Computed values

Within r²SCAN+U, CeAsO3 (space group P21/m) is found to have a shortest As–O bond length of 1.76 Å and a shortest Ce–O bond length of 2.51 Å.
Within DFT-r2SCAN, Ti13S24 (space group #2) is found to have a shortest Ti–S bond length of 2.36 Å.
Rb3Pb2CuCl9 (space group #164) was studied in r²SCAN+rVV10, where its shortest Cu–Cl bond length equals 2.42 Å, its shortest Pb–Cl bond length equals 2.76 Å and its shortest Rb–Cl bond length equals 3.74 Å.
Within DFT-r2SCAN, TaVFe4 (space group #216) is found to have a minimum Fe–Fe interatomic distance of 2.39 Å, a shortest Ta–Fe bond length of 2.80 Å and a shortest V–Fe bond length of 2.80 Å.
magnesium hafnate (space group #62) was studied in DFT-r2SCAN, where its shortest Mg–O bond length equals 2.03 Å and its shortest Hf–O bond length equals 2.07 Å.
Within DFT-r2SCAN, Y5Si2Bi (space group I4/mcm) is found to have a shortest Y–Si bond length of 2.89 Å and a shortest Y–Bi bond length of 3.34 Å.
Mg2Ag3 (space group #12) was studied in DFT-r2SCAN, where its shortest Mg–Ag bond length equals 2.83 Å.
Y2MgCrO6 (space group P-1) was studied in r²SCAN+U, where its shortest Cr–O bond length equals 1.88 Å, its shortest Mg–O bond length equals 2.00 Å and its shortest Y–O bond length equals 2.23 Å.